First-principles data

DFT-PBE gives FeCo₂ (space group P3̄m1, No. 164) a magnetic moment of 1.89 Bohr magnetons per atom. DFT-PBEsol predicts that CrTiCN (space group R3m, No. 160) has a magnetic moment of 0.46 Bohr magnetons per atom. RPBE+D3 predicts that Ce₂TeS (space group P4/mmm, No. 123) (remark: doubtful) has a magnetic moment of 0.40 Bohr magnetons per atom. DFT-PBE gives CoSi2 (space group P4/mmm) (remark: doubtful) a magnetic moment of 0.06 Bohr magnetons per atom. DFT-PBEsol predicts that CoCd (space group P6̄m2, No. 187) (lattice fixed to that of CoZn) has a magnetic moment of 0.51 Bohr magnetons per atom. DFT-PBE predicts that NbTi₃O₈ (space group C222, No. 21) has a magnetic moment of 0.04 Bohr magnetons per atom. MS2 predicts that HfMn₆Sn₆ (space group P6/mmm, No. 191) (ferromagnetic order) has a magnetic moment of 1.03 Bohr magnetons per atom. DFT-r2SCAN predicts that SrMn₂As₂ (space group P3̄m1, No. 164) ((0001) in-plane biaxial strain of -1%) (remark: not the ground state) has a magnetic moment of 1.30 Bohr magnetons per atom. DFT-PBEsol gives VCrN₂ (space group P4/mmm, No. 123) (remark: doubtful) a magnetic moment of 0.40 Bohr magnetons per atom. DFT (LDA) gives Mn₂NCl (space group P3m1, No. 156) a magnetic moment of 0.87 Bohr magnetons per atom. LDA (VWN) gives Fe₇W (space group Im3̄m, No. 229) a magnetic moment of 1.69 Bohr magnetons per atom. HSEsol gives Ba2LaIrO6 (space group R-3) a magnetic moment of 0.20 Bohr magnetons per atom. DFT-r2SCAN predicts that Mn₄In₃Al₂O₁₄ (space group P321, No. 150) has a magnetic moment of 0.65 Bohr magnetons per atom. RPBE predicts that a freestanding sheet of MnTiO₂Br₂ has a magnetic moment of 0.83 Bohr magnetons per atom. HSE03 predicts that FeOCl (space group P2/c) (-1.5% uniaxial strain along [100], other dimensions held) has a magnetic moment of 0.00 Bohr magnetons per atom. RPBE predicts that Ba2LaRuO6 (space group P-1) (at 5 GPa) has a magnetic moment of 0.30 Bohr magnetons per atom. DFT-r2SCAN gives LiNiRhO4 (space group Imma) a magnetic moment of 0.28 Bohr magnetons per atom. r2SCAN+rVV10 predicts that VNbO₄ (space group P4̄2₁m, No. 113) has a magnetic moment of 0.33 Bohr magnetons per atom. DFT-PBEsol gives Cr₂Ni₃Zn (space group P4/mmm, No. 123) (remark: doubtful) a magnetic moment of 0.08 Bohr magnetons per atom. PBE+D3(BJ) gives NbMo₂ReS₈ (space group P6̄m2, No. 187) ((0001) in-plane biaxial strain of +1.6%) a magnetic moment of 0.04 Bohr magnetons per atom. r2SCAN+rVV10 gives Cr₃PbP (space group P4̄2₁m, No. 113) (remark: doubtful) a magnetic moment of 0.15 Bohr magnetons per atom. vdW-DF-C09 gives Bi₂RuVO₆ (space group P4/mmm, No. 123) (pressure: 12 GPa) a magnetic moment of 0.06 Bohr magnetons per atom. LAK gives TiNbO₄ (space group I4̄m2, No. 119) a magnetic moment of 0.14 Bohr magnetons per atom. WC predicts that MnCo (space group Pm3̄m, No. 221) has a magnetic moment of 1.99 Bohr magnetons per atom.